Q: What does r2SCAN+rVV10 give for LaOF (001) on top of TaC (100) (remark: an idealized interface; this method failed its lab check)?
A: The reciprocal of the frozen-ion interface capacitance per unit area is 0.3 m²/F and the extra SiO₂-equivalent thickness with electronic screening only is 0.1 Å.

Q: What does r2SCAN+rVV10 give for amorphous SiO2 on Si(111), slab 1 of 3 (remark: an idealized interface; not checked against measurements)?
A: The reciprocal of the frozen-ion interface capacitance per unit area is 5.0 m²/F and the extra SiO₂-equivalent thickness with electronic screening only is 1.7 Å.